First-principles data

Within PBEsol+SOC, BPd3Yb (Pm-3m, cubic) is found to have an electronic density of states near the Fermi level (within about 0.2 eV) of 0.722 states/eV per atom.
Al4Cu2W3 (C2/m, monoclinic) was studied in HSE, where its electronic density of states near the Fermi level (within about 0.2 eV) equals 0.455 states/eV per atom.
Within r2SCAN+rVV10, Ag3IrSr4 (R-3m, rhombohedral) is found to have an electronic density of states near the Fermi level (within about 0.2 eV) of 0.516 states/eV per atom.
Within r²SCAN, Co2Ga2Ge (P-3m1) is found to have an electronic density of states near the Fermi level (within about 0.2 eV) of 0.633 states/eV per atom.
Within GFN1-xTB (tight binding), C2Ge3Si3 (Pm, monoclinic) is found to have an electronic density of states near the Fermi level (within about 0.2 eV) of 0.155 states/eV per atom.
Within OFR2, AgPt (R-3m, rhombohedral) (under 2.5 GPa) is found to have an electronic density of states near the Fermi level (within about 0.2 eV) of 0.677 states/eV per atom and a ⟨vF⟩ of 5.351 10⁵ m/s.
Within SG4, Ag2AuCdSc4 (R-3m, rhombohedral) ([0001] axis strained by +3%, remaining dimensions unchanged) is found to have an electronic density of states near the Fermi level (within about 0.2 eV) of 0.898 states/eV per atom.
Within r²SCAN, In3Mn2Ni (P4/mmm, tetragonal) (+3% equibiaxial strain in (110)) is found to have an electronic density of states near the Fermi level (within about 0.2 eV) of 0.524 states/eV per atom, a DOS spin polarization near EF of -39.56 % and a maximum local spin moment of 3.627 μ_B.
Within GGA-PBEsol, Au (ε_[110] = +2.4%, uniaxial) is found to have an electronic density of states near the Fermi level (within about 0.2 eV) of 0.283 states/eV per atom and a ⟨vF⟩ of 13.45 10⁵ m/s.
Within rev-vdW-DF2, CHf2Se MAX phase (+2.4% biaxial strain parallel to (0001), zero out-of-plane strain) is found to have an electronic density of states near the Fermi level (within about 0.2 eV) of 0.190 states/eV per atom.
Pd5V (Cmmm, orthorhombic) (-0.8% equibiaxial strain in (100)) was studied in SOGGA, where its electronic density of states near the Fermi level (within about 0.2 eV) equals 1.017 states/eV per atom, its DOS spin polarization near EF equals 18.75 %, its maximum local spin moment equals 0.392 μ_B, its strain energy per atom equals 1.400 meV/atom and its mean in-plane normal stress in the tension-positive convention equals -2.018 GPa.
Within MS-PBEl, Ca2NbO6Ru (C2/m, monoclinic) is found to have an electronic density of states near the Fermi level (within about 0.2 eV) of 0.208 states/eV per atom, a DOS spin polarization near EF of -93.07 % and a maximum local spin moment of 0.803 μ_B.
Within r²SCAN, AlBSb2 (R3m, rhombohedral) (+0.75% equibiaxial strain in (10-10)) is found to have an electronic density of states near the Fermi level (within about 0.2 eV) of 0.023 states/eV per atom, a strain energy per atom of 1.293 meV/atom and a mean in-plane normal stress in the tension-positive convention of 1.171 GPa.
TaMnGe (P-62m) was studied in WC, where its electronic density of states near the Fermi level (within about 0.2 eV) equals 0.582 states/eV per atom, its DOS spin polarization near EF equals 34.32 % and its maximum local spin moment equals 0.708 μ_B.
Within SCAN, TiAlN2 (R-3m) is found to have an electronic density of states near the Fermi level (within about 0.2 eV) of 0.324 states/eV per atom and a ⟨vF⟩ of 5.066 10⁵ m/s.
Nb2PtS4Se2 (C2/m, monoclinic) was studied in GFN1-xTB (tight binding), where its electronic density of states near the Fermi level (within about 0.2 eV) equals 0.294 states/eV per atom.